Simulation summary

crystal & space group & system & theory & remark & peak cohesive stress in unrelaxed cleavage, approximated by the stress at r2SCAN's peak-stress opening [GPa] \\
\hline
CSi & P63mc, hexagonal & brittle cleavage parallel to the (01-12) crystallographic plane, 4H polytype, a corrugated cut whose sides interlock by 0.10 Å, with C outermost on one side and Si on the other & r2SCAN+rVV10 on r2SCAN geometries & not checked against measurements & 71.5 \\